TiZr4Mg2 (Cmmm) by r²SCAN → Zr 4d partial density of states at the Fermi level per eV per Zr atom 0.85, Ti 3d partial density of states at the Fermi level per eV per Ti atom 1.08
Cd2AuLi2 (C2/m) by r²SCAN → Au 5d partial density of states at the Fermi level per eV per Au atom 0.043, Cd 4d partial density of states at the Fermi level per eV per Cd atom 0.006
Pd4FeW (P4/mmm) by r²SCAN → W 5d partial density of states at the Fermi level per eV per W atom 0.86, Fe 3d partial density of states at the Fermi level per eV per Fe atom 0.86, Pd 4d partial density of states at the Fermi level per eV per Pd atom 0.31
Zn2LaSi2 (I4/mmm) by r²SCAN → La 5d partial density of states at the Fermi level per eV per La atom 0.66, La 4f partial density of states at the Fermi level per eV per La atom 0.13, Zn 3d partial density of states at the Fermi level per eV per Zn atom 0.015, Si 3p partial density of states at the Fermi level per eV per Si atom 0.24
Ru5V2TiB2 (P4/mbm) by r²SCAN → Ti 3d partial density of states at the Fermi level per eV per Ti atom 0.13, V 3d partial density of states at the Fermi level per eV per V atom 0.38, Ru 4d partial density of states at the Fermi level per eV per Ru atom 0.23, B 2p partial density of states at the Fermi level per eV per B atom 0.057
FeCrLaP2 (I-4m2) by r²SCAN → La 5d partial density of states at the Fermi level per eV per La atom 0.23, La 4f partial density of states at the Fermi level per eV per La atom 0.063, Cr 3d partial density of states at the Fermi level per eV per Cr atom 0.42, Fe 3d partial density of states at the Fermi level per eV per Fe atom 0.34, P 3p partial density of states at the Fermi level per eV per P atom 0.11
Ag3Rb4F10 (I4/mmm) by r²SCAN → Ag 4d partial density of states at the Fermi level per eV per Ag atom 0.77, F 2p partial density of states at the Fermi level per eV per F atom 0.17
Al3Ga4Zn2 (P3m1) by r²SCAN → Zn 3d partial density of states at the Fermi level per eV per Zn atom 0.011, Ga 4s partial density of states at the Fermi level per eV per Ga atom 0.11, Ga 4p partial density of states at the Fermi level per eV per Ga atom 0.26, Al 3p partial density of states at the Fermi level per eV per Al atom 0.25
Ru5NbHf4 (P4/mmm) by r²SCAN → Hf 5d partial density of states at the Fermi level per eV per Hf atom 0.17, Nb 4d partial density of states at the Fermi level per eV per Nb atom 1.00, Ru 4d partial density of states at the Fermi level per eV per Ru atom 0.42